Calculated properties

| Formula | Symmetry | Case | Functional | Remark | Result |
|---|---|---|---|---|---|
| tetragonal HfBi<sub>2</sub> | P4/nmm, No. 129 | - | r²SCAN | - | lowest zone-centre optic mode frequency (negative when imaginary) 48.33 cm^-1 |
| trigonal CdPbSSe | P3m1, No. 156 | in the CdHgSSe lattice | r²SCAN | - | lowest zone-centre optic mode frequency (negative when imaginary) -41.90 cm^-1 |
| trigonal CaInVF<sub>6</sub> | P312, No. 149 | -2.25% [0001] uniaxial strain, lateral dimensions fixed | HSE | - | lowest zone-centre optic mode frequency (negative when imaginary) 54.98 cm^-1 |
| L12 Ni<sub>3</sub>Pd | - | - | r²SCAN | - | lowest zone-centre optic mode frequency (negative when imaginary) 163.5 cm^-1 |
| rhombohedral NaNCO | R3m, No. 160 | 10 GPa | GGA-PBEsol | - | lowest zone-centre optic mode frequency (negative when imaginary) 170.6 cm^-1 |
| monoclinic Cd<sub>4</sub>SeTe<sub>3</sub> | Pm, No. 6 | - | PET-OMat-S (machine-learned potential) | - | lowest zone-centre optic mode frequency (negative when imaginary) 28.73 cm^-1 |
| BeCd4SeTe4 | Imm2 | - | GGA-PBEsol | - | lowest zone-centre optic mode frequency (negative when imaginary) 27.73 cm^-1 |
| monoclinic Rb<sub>2</sub>KTlI<sub>4</sub> | P2/m, No. 10 | ε_[100] = +1.2%, uniaxial | GGA-PBEsol | - | lowest zone-centre optic mode frequency (negative when imaginary) 22.09 cm^-1; average high-frequency dielectric constant 3.459; mean long-wavelength refractive index 1.860 |
| tetragonal Ir<sub>5</sub>Ni | P4/mmm, No. 123 | +2% (110) biaxial strain | HSE | - | lowest zone-centre optic mode frequency (negative when imaginary) 68.44 cm^-1 |
| tetragonal HfZnBi | I4/mmm, No. 139 | in the TiZnBi lattice | r²SCAN | - | lowest zone-centre optic mode frequency (negative when imaginary) 69.17 cm^-1 |
| tetragonal TiMg | P4/nmm, No. 129 | - | GGA-PBEsol | - | lowest zone-centre optic mode frequency (negative when imaginary) 129.1 cm^-1 |
| tetragonal CsCl<sub>2</sub> | I4/mmm, No. 139 | ε_[100] = -0.5%, uniaxial | GGA-PBEsol | - | lowest zone-centre optic mode frequency (negative when imaginary) 20.16 cm^-1; average high-frequency dielectric constant 3.224; mean long-wavelength refractive index 1.795 |
| tetragonal Pt<sub>2</sub>IrCu<sub>3</sub> | P4/mmm, No. 123 | - | MACE-MPA-0 (machine-learned potential) | - | lowest zone-centre optic mode frequency (negative when imaginary) 60.74 cm^-1 |
| Si7C | P-4m2 | -1.6% biaxial strain in the (110) plane | r²SCAN | - | lowest zone-centre optic mode frequency (negative when imaginary) 118.2 cm^-1; direction-averaged lattice contribution to the thermal conductivity at 300 K 40.92 W/m-K; κ<sub>L</sub> perpendicular to c at 300 K 42.93 W/m-K; lattice thermal conductivity parallel to c (300 K) 36.90 W/m-K; isotopically pure lattice thermal conductivity κ<sub>pure</sub> at 300 K, averaged over x, y and z 42.18 W/m-K |
| tetragonal CsSnCl<sub>3</sub> (cesium tin chloride) | I4/mcm, No. 140 | in the CsSnBr<sub>3</sub> lattice | GGA-PBEsol | - | lowest zone-centre optic mode frequency (negative when imaginary) -122.6 cm^-1 |
| tetragonal MgTe (magnesium telluride) | P4<sub>2</sub>/mnm, No. 136 | 0.5 GPa | r²SCAN | - | lowest zone-centre optic mode frequency (negative when imaginary) 10.64 cm^-1; average high-frequency dielectric constant 4.759; mean long-wavelength refractive index 2.182; birefringence (n<sub>e</sub> − n<sub>o</sub>) 0.000 |
| trigonal YCu<sub>3</sub>Sb<sub>2</sub> | P-3m1, No. 164 | - | HSE | - | lowest zone-centre optic mode frequency (negative when imaginary) 51.65 cm^-1 |
| rhombohedral RaSrBr<sub>4</sub> | R-3m, No. 166 | - | r²SCAN | - | lowest zone-centre optic mode frequency (negative when imaginary) 43.57 cm^-1; average high-frequency dielectric constant 3.052; mean long-wavelength refractive index 1.747; birefringence (n<sub>e</sub> − n<sub>o</sub>) 0.001 |
| triclinic Zn<sub>4</sub>SeS<sub>3</sub>Cl<sub>4</sub> | P1, No. 1 | - | r²SCAN | - | lowest zone-centre optic mode frequency (negative when imaginary) 45.53 cm^-1; average high-frequency dielectric constant 4.148; mean long-wavelength refractive index 2.037 |
| trigonal Ga<sub>5</sub>AlN<sub>6</sub> | P3m1, No. 156 | - | r²SCAN | - | lowest zone-centre optic mode frequency (negative when imaginary) 81.14 cm^-1; direction-averaged lattice contribution to the thermal conductivity at 300 K 153.4 W/m-K; κ<sub>L</sub> perpendicular to c at 300 K 179.3 W/m-K; isotopically pure lattice thermal conductivity κ<sub>pure</sub> at 300 K, averaged over x, y and z 173.8 W/m-K |
| FeB-type titanium monosilicide | - | +1% (001) biaxial strain | HSE | - | lowest zone-centre optic mode frequency (negative when imaginary) 177.3 cm^-1 |
| cubic ScPtRhIn | F-43m, No. 216 | - | MACE-MPA-0 (machine-learned potential) | - | lowest zone-centre optic mode frequency (negative when imaginary) 102.7 cm^-1 |
| tetragonal SrNiGa<sub>3</sub> | I4mm, No. 107 | - | SevenNet-l3i5 (machine-learned potential) | - | lowest zone-centre optic mode frequency (negative when imaginary) 79.81 cm^-1 |
| trigonal ZrSn<sub>2</sub>Se<sub>4</sub>Te<sub>2</sub> | P3m1, No. 156 | +0.75% (0001) biaxial strain | rVV10 | - | lowest zone-centre optic mode frequency (negative when imaginary) 15.30 cm^-1 |
| tetragonal YCo<sub>2</sub>SiP | I4mm, No. 107 | - | SevenNet-l3i5 (machine-learned potential) | - | lowest zone-centre optic mode frequency (negative when imaginary) 150.1 cm^-1 |
| RhGa3 | Pm-3m | - | PET-OMat-S (machine-learned potential) | - | lowest zone-centre optic mode frequency (negative when imaginary) 28.44 cm^-1 |
| orthorhombic Ti<sub>2</sub>TaMo<sub>3</sub> | Cmm2, No. 35 | - | GGA-PBEsol | - | lowest zone-centre optic mode frequency (negative when imaginary) 52.33 cm^-1; λ<sub>ep</sub> 0.850; electron mean free path λ (300 K) 3.371 nm |
| rhombohedral Ba<sub>2</sub>Ni<sub>2</sub>In | R-3m, No. 166 | - | PET-OMat-S (machine-learned potential) | - | lowest zone-centre optic mode frequency (negative when imaginary) 37.34 cm^-1 |
| TiMo2SiC4 | P3m1 | - | SevenNet-l3i5 (machine-learned potential) | doubtful: it relaxed to a cell whose proportions differ from the given one's by over 8% | lowest zone-centre optic mode frequency (negative when imaginary) 32.31 cm^-1 |
| AgSnGaF6 | P312 | on the lattice of NaSnGaF6 | GGA-PBEsol | - | lowest zone-centre optic mode frequency (negative when imaginary) -65.98 cm^-1; average high-frequency dielectric constant 3.257; mean long-wavelength refractive index 1.805; birefringence (n<sub>e</sub> − n<sub>o</sub>) 0.000 |
| La2RuCuC | P4/mmm, no. 123 | - | HSE | - | lowest zone-centre optic mode frequency (negative when imaginary) 26.97 cm^-1 |
| orthorhombic Ni<sub>3</sub>PtAl<sub>4</sub> | Pmmm, No. 47 | in the Ru<sub>3</sub>PtAl<sub>4</sub> lattice | GGA-PBEsol | - | lowest zone-centre optic mode frequency (negative when imaginary) 41.40 cm^-1 |